First-principles data

r²SCAN-D4//ωB97X-D3(BJ) predicts that the electron-induced dipolar dissociation of gaseous CHFBr₂ into Br⁻ and CHFBr⁺ (remark: not checked against measurements) has a thermodynamic energy threshold E_thr at 0 K of 7.73 eV.
PBE0-D3(BJ)//ωB97X-D3(BJ) predicts that the gas-phase dissociative ionization e⁻ + Hf(NEt2)4 → Hf(NEt2)3⁺ (rearranged) + NEt2 + 2 e⁻ (remark: not checked against measurements) has a thermodynamic energy threshold E_thr at 0 K of 8.52 eV.
CCSD(T)//ωB97X-D3(BJ) predicts that the gas-phase dissociative ionization e⁻ + MeN=CH2 → CH2NCH2 + H⁺ + 2 e⁻ (parent molecule: N-methylmethanimine) has a thermodynamic energy threshold E_thr at 0 K of 17.36 eV.
CCSD(T)//ωB97X-D3(BJ) gives the electron-induced loss of a singly charged hydrogen cation from gas-phase HOCO leaving neutral CO₂ and 2 free electrons (parent molecule: hydroxyformyl radical) (remark: not checked against measurements) a thermodynamic energy threshold E_thr at 0 K of 13.55 eV.
ωB97M-V//ωB97X-D3(BJ) gives electron-impact dissociative attachment of SiH₂F₂ gas forming SiHF₂ and H⁻ (remark: not checked against measurements) a thermodynamic energy threshold E_thr at 0 K of 3.33 eV.
ωB97M-V//ωB97X-D3(BJ) gives the ionizing electron–AlCl₂(AsH₃) collision producing AlCl₂ + AsH₃⁺ + 2e in the gas phase (remark: not checked against measurements) a thermodynamic energy threshold E_thr at 0 K of 10.07 eV.
ωB97M-V//ωB97X-D3(BJ) gives the gas-phase dissociative electron attachment e⁻ + Bi(OtBu)3 → Bi(OtBu)2 + OtBu⁻ (remark: not checked against measurements) a thermodynamic energy threshold E_thr at 0 K of 1.06 eV.
ωB97M-V//ωB97X-D3(BJ) predicts that the gas-phase dissociative ionization e⁻ + ScCl2 → ScCl + Cl⁺ + 2 e⁻ (remark: not checked against measurements; a ground state's spin is unsure; spin-contaminated) has a thermodynamic energy threshold E_thr at 0 K of 17.95 eV.
PBE0-D3(BJ)//ωB97X-D3(BJ) predicts that the gas-phase ion-pair formation e⁻ + WO2(NMe2)2 → WO(NMe2)2⁺ + O⁻ + e⁻ (remark: not checked against measurements) has a thermodynamic energy threshold E_thr at 0 K of 11.99 eV.
CCSD(T)//ωB97X-D3(BJ) gives the gas-phase dissociative ionization e⁻ + Sn(O)Me → SnMe⁺ + O + 2 e⁻ (remark: not checked against measurements) a thermodynamic energy threshold E_thr at 0 K of 10.43 eV.
r²SCAN-D4//ωB97X-D3(BJ) gives the electron-induced loss of a singly charged chlorine cation from gas-phase LaCl₂(NCO) leaving neutral LaCl(NCO) and 2 free electrons (remark: not checked against measurements) a thermodynamic energy threshold E_thr at 0 K of 18.30 eV.
ωB97M-V//ωB97X-D3(BJ) gives Sn⁻ formation from gaseous Sn(SH) by electron attachment with loss of neutral SH (remark: not checked against measurements) a thermodynamic energy threshold E_thr at 0 K of 1.86 eV.